Calculated properties

InP, tantalum atom occupying an indium lattice site (Ta_In), most stable configuration of each charge state | r2SCAN meta-GGA | isotropic principal value of the elastic dipole (positive if it expands the crystal) (charge 0) -2.0 eV